Calculated properties

With HSE06, we obtain for Ba2CdO3 (Immm) a calculated E_g^dir of 3.228 eV.
With PBEsol+DMFT, we obtain for BaSr3Co2Pd2N2 (Fmmm) (-0.5% biaxial strain in the (010) plane) a highest long-lived on-site d-electron moment in the paramagnetic (PM) phase of 1.542 μB and a largest instantaneous d-shell moment m_inst of 1.935 μB.
Calculations on Li4CuNF2 (Immm) with LDA yield a formation enthalpy of -1.7 eV per atom.
With r2SCAN, we obtain for Ti2CuAl3 (P3m1) a lowest ω_opt(Γ) (< 0 if imaginary) of 71.22 cm-1.
With PBEsol, we obtain for Sr2IrZn (Amm2) a formation enthalpy of -0.2 eV per atom.
With DD-r²SCANH, we obtain for SiC (P42/mnm) a calculated E_g^dir of 4.258 eV. In the lab, SiC (3C, F-43m) shows a smallest direct gap of 6.0 eV (298 K).
Calculations on TaZr2S5Se (P3m1) with BEEF-vdW yield a calculated E_g of 0.0 eV.
Calculations on MnPt2 (Immm) with HSE12s (remark: not the ground state) yield an average volume per atom of 16 Å^3/atom.